Q: What does PET-OMAD-S (machine-learned potential) give for Na2Ca2AsP (P-4m2)?
A: The energy of mixing from NaCaP and NaCaAs in the F-43m structure is 1.493 meV/atom.